Compound, Space group, Case, Theory, Result
C, Fd-3m, "Al on C's site next to a vacancy of C, charge -2, spin 1/2, about C2h symmetry, nucleus: C with 4 C at 1.52 to 1.55 Å, 1.52 Å from the atom with the most spin, mean of 4 alike", HSE06 hybrid DFT, ¹³C isotropic hyperfine parameter a_iso -6.85 MHz; ¹³C anisotropic hyperfine parameter b (A∥ = a + 2b) 0.48 MHz; Voronoi atomic spin population ρ -0.002 electrons; s contribution to the site's PAW-sphere spin magnetisation -0.001 electrons; p-orbital spin population in the atom's PAW sphere -0.004 electrons
4H-SiC, -, "B_Si–Cl_C pair, 4H polytype, charge +1, spin 1/2, on the hexagonal site of C and the quasi-cubic site of Si, about C1 symmetry, nucleus: C with 4 Si at 1.88 to 1.90 Å, 4.4 Å from the atom with the most spin", PBEsol on HSE06 geometries, ¹³C isotropic hyperfine parameter a_iso 22.4 MHz; ¹³C anisotropic hyperfine parameter b (A∥ = a + 2b) 1.35 MHz; Voronoi atomic spin population ρ 0.015 electrons